DFT results

WRuNi2 [P4/mmm] by GGA-PBEsol -> formation energy per atom -0.1 eV/atom
Zn3PbSSe3 [No. 25] by AM05 (remark: doubtful: it includes the strain energy of another functional's geometry) -> formation energy per atom -0.5 eV/atom